Computed values

compound & space group & functional & cell volume per atom [Å3/atom] \\
\hline
ScW2C3 & P-6m2, no. 187 & DFT-PBEsol & 10.6 \\
OsBeGe & P4/nmm & DFT (r2SCAN) & 12.7 \\